First-principles data

r2SCAN run on Si replacing Hf near the interface of an amorphous HfO2 layer on amorphous In3GaZn2O8, 2.5 Å from interface 1 in a-HfO2, coordinated by 8 O (remark: one site in one model; the glass itself may hold the carrier; involves a charge at which the stack's own anions bond to each other; not converged with the cell's size; the same calculation in HSE06 missed its lab check) finished: (+2/0) charge transition level above the VBM of amorphous In3GaZn2O8 = 0.12 eV
HISS run on oxygen interstitial near the heterointerface of an amorphous Al2O3 film on amorphous In3GaZn2O8, 3.4 Å inside amorphous In3GaZn2O8 from interface 2, 1×In + 1×O + 1×Zn bonding in charge state 0, 1×In + 2×Zn in charge state -2 (remark: one site in one model; a metastable level in HSE06; the defect moves or rebonds away from this site; not converged with the cell's size; its depth differs with its charge; the same calculation in HSE06 missed its lab check) finished: (-1/-2) charge transition level above the VBM of amorphous In3GaZn2O8 = 1.30 eV